Simulation summary

La<sub>2</sub>BiTe [R-3m, rhombohedral] by MACE-MPA-0 (machine-learned potential) → heat of formation -1.37 eV atom⁻¹
SrGaSi [P-6m2, hexagonal], Al substituting for Ga, on 1 of 8 sublattice sites by r2SCAN → ΔE<sub>sub</sub> 0.28 eV
Na<sub>2</sub>LiCa<sub>6</sub>N<sub>3</sub>Se<sub>3</sub> [C2/m, monoclinic] by PET-OMAD-S (machine-learned potential) → heat of formation -1.16 eV atom⁻¹
Ba<sub>5</sub>InGa<sub>2</sub> [Fmmm, orthorhombic], Sn substituting for Ga, on 1 of 8 sublattice sites by r2SCAN+SOC → ΔE<sub>sub</sub> -0.98 eV
(110) MgTiAuAg surface [F-43m, cubic], 6.8 Å thick film by r2SCAN+rVV10 → DOS within ~0.2 eV of E<sub>F</sub> 0.956 states/eV per atom
CaPt3PdB [P6/mmm] by r2SCAN → heat of formation -0.72 eV atom⁻¹
dittmarite-type KH<sub>2</sub>CoPO<sub>5</sub>, neutral H vacancy, relative to the pure elements, supercell of 40 atoms by r2SCAN+rVV10 (remark: doubtful: it includes the strain energy of another functional's geometry) → defect formation energy 1.70 eV
ordered Cs<sub>0.5</sub>Li<sub>0.5</sub>I [P4/nmm, tetragonal] by PBEsol+SOC → m<sub>e</sub>* 0.43 m_0
C11b Cr2Al [I4/mmm], Be substituting for Al, 11.1% Be by r2SCAN → DOS within ~0.4 eV of E<sub>F</sub> 0.720 states/eV per atom
ScCoPdZn [F-43m, cubic], neutral Sc-on-Zn antisite, relative to the pure elements, supercell of 32 atoms by PBEsol → defect formation energy -0.08 eV
Ag<sub>3</sub>MnF<sub>7</sub> [Cm, monoclinic] by PET-OMat-S (machine-learned potential) (remark: without LO-TO splitting) → top zone-centre optical mode 558 cm-1
(100) Ti<sub>4</sub>Nb<sub>2</sub>CN<sub>5</sub> surface [C2/m, monoclinic], 9.1 Å thick film by HSEsol (remark: doubtful: it includes the strain energy of another functional's geometry) → E<sub>surf</sub> 2.82 J m⁻²
CaPt2AlSi [P4/nmm] by PET-OMat-S (machine-learned potential) → heat of formation -1.01 eV atom⁻¹
(100) PdCu<sub>3</sub> surface [I4/mmm, tetragonal], 3.7 Å thick film by r2SCAN+SOC (remark: doubtful: it includes the strain energy of another functional's geometry) → E<sub>surf</sub> 1.75 J m⁻²
In<sub>2</sub>Ga<sub>2</sub>Al<sub>2</sub>N<sub>3</sub>AsP<sub>2</sub> [P1, triclinic] by r2SCAN → heat of formation -0.39 eV atom⁻¹
ordered MgSiP<sub>1.5</sub>As<sub>0.5</sub> [C2, monoclinic], S substituting for P (site 1 of 2), x_S = 6.67% by r2SCAN → unit-cell edge length a 11.83 angstrom, lattice parameter b 5.727 angstrom, unit-cell edge length c 5.788 angstrom, mean distance between the dopant and its 4 nearest neighbours 2.459 angstrom, per-atom volume change ΔV/V<sub>0</sub> -0.139 %